PBEsol + Boltzmann transport with a constant relaxation time run on RuAl2 (space group I4/mmm, tetragonal), DFT-r2SCAN optimised crystal structure (remark: the same calculation in r2SCAN missed its lab check on Hall coefficients for a constant mean free path; its Fermi surface is small, so slight doping could change this greatly; it has a gap, or nearly one, in some functional, so may be no metal) finished: ordinary Hall coefficient for B ∥ a and ωcτ ≪ 1 at 295 K (RH < 0 for electrons) = 254 ×10⁻¹⁰ m³/C, ordinary weak-field Hall coefficient at 295 K with the field along the c axis (negative for electron-like carriers) = 187 ×10⁻¹⁰ m³/C, direction-averaged ordinary low-field Hall coefficient RH at 295 K (negative for electrons) = 231 ×10⁻¹⁰ m³/C
ωB97M-V//ωB97X-D3(BJ) run on gas-phase dissociative ionization e⁻ + MoCl(NCMe) → MoCl⁺ + MeCN + 2 e⁻, NCMe: acetonitrile (remark: not checked against measurements; a ground state's spin is unsure) finished: reaction threshold energy from thermochemistry at 0 K = 9.31 eV
RPBE-D3//r2SCAN+rVV10 run on WCl5 adsorbed on the clean α-Al2O3(0001) surface, coverage 0.73 per nm², reacted: split into WCl4 (on Al and O) and Cl (on Al), 1 W-Cl bond opened (remark: not checked against measurements; other products may be lower) finished: reactive adsorption energy relative to the gas-phase molecule (negative = exothermic) = -3.40 eV
r2SCAN meta-GGA run on 2H-MoS2 (space group P63/mmc), interstitial H, 2H polytype, at the measured lattice, charge -1 (remark: such values missed their lab check, which had only other elements) finished: mean initial-state S 2p binding energy shift of 2 atoms at 3.6 Å from the defect centre, relative to the pristine crystal = -0.36 eV, S 2p XPS binding energy shift from the pristine host (initial-state approximation, one atom 3.7 Å away from the defect center) = -0.15 eV, Mo 3d XPS binding energy shift from the pristine host (initial-state approximation, one atom 3.8 Å away from the defect center) = -0.16 eV, mean initial-state Mo 3d binding energy shift of 2 atoms at 4.1 Å from the defect centre, relative to the pristine crystal = -0.16 eV, Mo 3d XPS binding energy shift from the pristine host (initial-state approximation, one atom 4.2 Å away from the defect center) = -0.96 eV, S 2p XPS binding energy shift from the pristine host (initial-state approximation, one atom 4.4 Å away from the defect center) = -0.44 eV
HSE06 on r2SCAN geometries run on low-density amorphous InGaZnO4 (4.75 g/cm³), O atom (bonded to 2 In and 2 Zn; 2.84 Å from the defect) at an O vacancy holding one H (charge +1; as H on metal; the missing O was bonded to 1 In and 3 Zn; nearest metals Zn at 1.9 Å, In at 1.9 Å, Zn at 2.0 Å, Zn at 3.1 Å and Zn at 3.2 Å) (remark: such values missed their lab check; a learned potential made the glass) finished: ¹⁷O quadrupole coupling constant (C_Q) = -2.57 MHz
rev-vdW-DF2//r2SCAN+rVV10 run on Al(111) with 3.6 Br per nm² on its terrace, etch step *AlBr + *Br → AlBr2(g) (the Al is an adatom, and takes Br from the terrace), 1.10 nm² cell (remark: not checked against measurements; another form of the site takes a further ligand with no barrier; the saddle may be that of another motion) finished: activation energy referenced to the starting configuration of the path = 0.06 eV, energy barrier of the back reaction from the adsorbed products = 0.38 eV
ωB97M-V/SMD//B3LYP-D4 run on the aqueous cleavage of the Si-N bond of Si(OH)3-NH2 (a cluster model of silicon nitride) by OH⁻ with N(CH3)4⁺, 3 further explicit waters, etchant at 1 mol/L, its parts already together, associative path (remark: this method missed its lab check) finished: electronic energy of the adduct (third intermediate) referenced to the infinitely separated reactants = -84.8 kJ mol⁻¹, electronic energy of TS4 (Si–N bond cleavage) relative to the separated reactants = -77.1 kJ mol⁻¹, electronic energy of the exit-channel complex relative to the separated-reactant asymptote = -124.6 kJ mol⁻¹
PBE0-D3(BJ)//ωB97X-D3(BJ) run on gas-phase reaction Hf(CH3)2Cp2 + Si(OH)(NH2)3 → Hf(OSi(NH2)3)(CH3)Cp2 + CH4, second reactant: a molecular model of a silanol on nitride; surface modeled: silicon nitride (remark: not checked against measurements) finished: enthalpy of activation at 298 K (singlet pathway, from separated reactants) = 5.0 kJ mol⁻¹
PBEsol on r2SCAN+rVV10 geometries run on isolated slab with 6 metal-atom layers built from bulk P21/c ZrO2 in the (-111) orientation, bare, doped with 2 N for O and 1 O vacancy per 44 Å² cell, dopants in the middle layers (remark: not checked against measurements) finished: energy of solution of nitrogen from NH3, releasing H2O = 2.896 eV per N, absolute change on doping in the vacuum-level difference between the two faces = 0.21 eV
rev-vdW-DF2 run on single C_Al defect 4.0 Å beneath the Al-terminated Al3Ti(110) surface, off-site relaxation of C (remark: this method missed its lab check on pure metals) finished: substitution energy E_subst with CH4 gas minus 2 H2 as the C source and solid Al as the Al sink = 3.13 eV
r2SCAN+rVV10 run on Si(nPr)(OMe)3 adsorbed on α-cristobalite SiO2(101) with 4.9 single silanols per nm², associative (non-dissociative) adsorption at 0.61 nm⁻² finished: q_ads (Bader, net) = 0.06 e, VL shift upon adsorption = -0.83 eV
harmonic transition-state theory on RPBE//rev-vdW-DF2 run on Ru(OH)* + H* → Ru* + H2O* on the aluminum-terminated (100) surface of RuAl (remark: a lower path, on which other bonds change too, may exist) finished: log10 of the forward rate constant in s⁻¹ at 200 °C, per site at unit coverages = -2.9, log10 of the forward rate constant in s⁻¹ at 300 °C, per site at unit coverages = -0.3, log10 of the forward rate constant in s⁻¹ at 400 °C, per site at unit coverages = 1.5, log10 of the reverse rate constant in s⁻¹ at 300 °C, per site at unit coverages = 6.4
r2SCAN+rVV10//rev-vdW-DF2 run on the reaction CuCl* + Al* → AlCl* + Cu* on Al-terminated θ-CuAl2(001) precovered with 15.7 Al per nm², 1.46 nm² cell (remark: the same calculation in rev-vdW-DF2 missed its lab check on clean surfaces' barriers; the surface itself rearranges; an adsorbed state may be short-lived; it may split as it lands; the barrier may be too low, as DFT didn't follow the whole path; only an estimate, as no saddle converged) finished: activation energy relative to the separately adsorbed reactants = 0.33 eV
HSE06 on r2SCAN geometries run on amorphous In-Ga-Zn oxide (In:Ga:Zn = 10:1:1), In atom (bonded to 5 O and 1 H; to 6 O without the defect; 2.13 Å from the defect) at an O vacancy holding two H (charge 0; as two H on metals; the missing O was bonded to 4 In; nearest metals In at 2.1 Å, In at 2.2 Å, In at 2.3 Å, In at 2.3 Å and In at 3.4 Å) (remark: such values missed their lab check, which had only other elements; a learned potential made the glass; the sign means little, as η is near 1) finished: ¹¹⁵In quadrupolar coupling constant C_Q = 223 MHz
harmonic transition-state theory on optB88-vdW//rev-vdW-DF2 run on reaction Ru(CH2CHCHCH2)(PhEt)* → Ru(CH2CHCHCH)(PhEt)* + H* on Ru(10-11), PhEt: ethylbenzene (remark: the same calculation in rev-vdW-DF2 missed its lab check on barriers; the barrier may be far too high, as the path may not begin at the reactant's lowest pose) finished: lg(k_fwd/s⁻¹) at 200 °C = 5.6, lg(k_fwd/s⁻¹) at 300 °C = 7.1, lg(k_fwd/s⁻¹) at 400 °C = 8.1, log10 of the reverse rate constant in s⁻¹ at 300 °C, per site at unit coverages = 6.2, log10 of the fraction of gas-phase collisions with the surface that lead to reaction at 300 °C = 0.0
GGA-PBEsol run on Lu2Pd2Pb (space group P4/mbm, tetragonal), DFT-r2SCAN optimised crystal structure finished: ρ₀λ product along a (constant mean free path approximation) = 17.0 ×10⁻¹⁶ Ω m², product of bulk resistivity and electron mean free path for current along c, with constant mean free path = 10.7 ×10⁻¹⁶ Ω m², resistivity scaling figure of merit ρλ (constant-λ approximation, from orientation-averaged σ) = 14.2 ×10⁻¹⁶ Ω m²